Calculated properties

With GW (G0W0@PBEsol), we obtain for the lanthanum oxide La₂O₃ (P6/mmm) a calculated min. direct gap of 3.257 eV. In the lab, La2O3 (C-form, Ia-3) shows an optical gap of 5.6 eV (film, onset of strong absorption, UV absorption edge).

With PBE+U, we obtain for the calcium silver nickel fluoride CaAgNiF₆ (P-31c) a magnetic moment per atom of 0.1 μ_B/atom.